Calculated properties

We ran r2SCAN on interstitial H near the interface of HfO2/SiO2 on Si(110) (1.2 Å into the Si from interface 1, the upper (110) face of Si against SiO2, bonded to 1 O at charge +1, bonded to 1 Si at charge -1) (remark: one site in one model; its depth differs with its charge; the same calculation in HSE06 missed its lab check) and found that its +1/-1 trap level above the silicon valence band edge is 0.68 eV.
When NO adlayer on the Ir(100) surface (1.19 nm² cell) is calculated with rev-vdW-DF2, the work function of the adsorbate-covered surface at 11.8 per nm² is 6.09 eV, the adsorbate Bader charge, averaged over the adlayer, at 11.8 adsorbates/nm² is -0.36 e, the work function of the adsorbate-covered surface at 13.4 per nm² is 6.26 eV and the adsorbate Bader charge, averaged over the adlayer, at 13.4 adsorbates/nm² is -0.37 e.
When SiH3SiH2* on Si/Ti-terminated Ti5Si3(0001) is calculated with rev-vdW-DF2 (remark: the program warned about an electronic state), the net Bader charge of the adsorbate is -0.76 e, the adsorbate-induced work function change, one adsorbate per 1.44 nm² is -0.14 eV and the highest harmonic vibrational frequency of the adsorbate is 2169 cm⁻¹.
When an O atom (bonded to 3 In and 1 Ga; 3.23 Å from the defect) at an O vacancy holding two H (charge 0; as two H on metals; the missing O was bonded to 2 In and 1 Ga; nearest metals Ga at 1.9 Å, In at 2.0 Å, In at 2.1 Å, In at 3.4 Å and In at 3.8 Å) in a-In-Ga-O (cation ratio In:Ga = 2:1) is calculated with r2SCAN (remark: not checked against measurements; a learned potential made the glass; the structure isn't a minimum in HSE06; includes a lasting rearrangement of the glass; with the core hole its sign may differ), the initial-state ΔBE(O 1s) vs. the O mean in the defect-free film is 0.21 eV and the initial-state chemical shift of the O 1s XPS binding energy from the same atom's defect-free value is 0.04 eV.
When an N dangling bond (backed by two Si) near the interface of Si3N4 on the polar faces of Al0.25Ga0.75N (2.7 Å into the amorphous Si3N4 from interface 1, the metal face, (0001), of Al0.25Ga0.75N against Si3N4, total charge +1, reaction: among the atoms of N-H + H on an anion, a step that breaks Al-H, N-H and N-H and forms H-H and N-H) is calculated with HSE06 (remark: one path at one site in one model; not checked against measurements), the reactant-state energy relative to the separated neutral dangling bond, H2 gas molecule and hole at the top of the Al0.25Ga0.75N valence band is -4.31 eV and the EFS relative to isolated DB⁰ + H2(g) + h⁺ at the Al0.25Ga0.75N VBM is -4.19 eV.
When CoSi2 thermal ALD (Co(acac)2 → SiHCl3 → H2) on Co/Si-terminated CoSi2(110) (doses: 10 Pa for 2 s then 100 Pa for 10 s then 100 Pa for 10 s, with 5 s purges, acac: acetylacetonate) is calculated with a mean-field microkinetic model on optB88-vdW//rev-vdW-DF2 (worse than guessing on published processes) (remark: this model missed its lab check; the model has no sink for the precursor's carbon, so any that stays limits growth; some by-products' volatility is assumed; saturation is unsure, as dense layers rebuild the surface; etching, with solid SiO2 favoured; that may be false, as this functional puts deposition too far uphill; etching may be this functional's error), the net per-cycle Co growth at 400 °C is -0.37 atoms/nm² and the net per-cycle Si growth at 400 °C is -0.75 atoms/nm².
When Ga_{i} migration in vanadium aluminum carbide (P6_3/mmc) is calculated with r2SCAN, the μ(Ga) at the transition state is 0 μB, the relaxation volume at the saddle point is 15.4 Å3, the minimum Ga-Al distance at the transition state is 2.23 Å and the minimum Ga-V distance at the transition state is 2.47 Å.
When a Zr atom (in C7H12NOZr; bonded to O, N and 5 C, and to 2 O of the surface) of the adsorbed product of the step O-Zr(C5H5)(NMe2)2* + H2O → O-Zr(C5H5)(NMe2)(OH)* + HNMe2 (earlier: ZrCp(NMe2)3 binds at O-H and loses NMe2 as HNMe2) on hydroxylated monoclinic HfO2(-111) surface (2.3 terminal OH/nm², 2.3 bridging OH/nm²) (coverage 0.76 per nm²) is calculated with HSE06 ΔSCF on r2SCAN+rVV10 geometries (remark: its lab check passed, but had no case like this; its calibration, in a metal, may not carry over; the product may have lower forms; less sure for a transition metal in a compound), the Zr 3d5/2 core ionization energy (relative to the vacuum level of the surface with no adsorbate, calibrated using one experimental peak) is 186.30 eV.
We ran HSE06-D3(BJ)//r2SCAN+rVV10 on the etch step (*N)Si(OH)3 + H2O(g) → *NH + Si(OH)4(g) (H2O breaking the last Si-N back bond; once the site has reacted with 2 H2O) on amorphous Si3N4 with 4.3 NH2 and 4.3 NH per nm² (at the Si that starts bonded to O at 1.63, O at 1.64, O at 1.64 and N at 1.71 Å, whose 1.71 Å bond breaks, 1.16 nm² cell) (remark: r2SCAN+rVV10 missed its lab check on barriers; its edge-sharing tetrahedra may be unusually reactive; one patch of a glass that a learned potential made; one site of one small amorphous model; the surface is metastable, as it has a lower form) and found that its energy barrier from the adsorbed reactants to the transition state is 1.67 eV, its transition-state energy minus the sum of the isolated reactant energies is 1.06 eV and its ΔE‡_rev (adsorbed products → TS) is 1.08 eV.
When an O atom (of a hydroxyl; neighbours Zn at 2.05 Å (which has 4 O), In at 2.21 Å (5 O), In at 2.26 Å (4 O); H at 0.975 Å; 0.97 Å from the defect) at interstitial H (charge -1; as a hydroxyl; nearest metals Zn at 2.5 Å, Zn at 2.6 Å, Zn at 2.6 Å, In at 2.7 Å and In at 2.8 Å) in amorphous In-Zn oxide (In:Zn = 2:1) is calculated with HSE06 ΔSCF on r2SCAN geometries (remark: a learned potential made the glass; it may ionize in a larger cell; metals trap two of the electrons, and in HSE06 such forms are almost never as stable as charge +1; without the cell's charged background, about 0.2 eV higher per unit of positive charge), the ΔEB(O 1s) with respect to the pristine-film O average is 1.67 eV.
We ran r2SCAN on an O atom (bonded to 3 Ga; 3.09 Å from the defect) at an O vacancy with one H 2.2 Å away (charge -1; as H on metal; the missing O was bonded to 2 Ga and 1 Zn; the metals nearest to the vacant site are Ga at 1.6 Å, Ga at 1.7 Å, Zn at 2.4 Å, Ga at 3.0 Å and Ga at 3.1 Å) in a-Ga-Zn-O (cation ratio Ga:Zn = 5:1) (remark: such values missed their lab check; a learned potential made the glass; metals trap two of the electrons) and found that its ¹⁷O quadrupolar coupling constant C_Q is 3.65 MHz and its electric-field-gradient (EFG) asymmetry η is 0.59.
When an In atom (bonded to 5 O; 3.18 Å from the defect) at interstitial H (charge -1; as H on metal; nearest metals In at 1.8 Å, In at 2.1 Å, Ga at 2.7 Å, Ga at 2.8 Å and In at 3.2 Å) in amorphous In-Ga-Zn-O (In:Ga:Zn = 2:3:1) is calculated with r2SCAN (remark: not checked against measurements; a learned potential made the glass; the structure isn't a minimum in HSE06; usually not the lowest form at this charge; includes a lasting rearrangement of the glass; without the cell's charged background, about 0.2 eV higher per unit of positive charge; with the core hole its sign may differ), the initial-state ΔBE(In 1s) vs. the In mean in the defect-free film is 0.23 eV and the initial-state chemical shift of the In 1s XPS binding energy from the same atom's defect-free value is 0.05 eV.